| Compound | Space group | System | Functional | Harmonic mean of the directional hole effective masses [mₑ] |
|---|---|---|---|---|
| Sn5S7Se3 | Cm, #8 | nanosheet, 2 ML | PBE+D3(BJ) | 0.362 |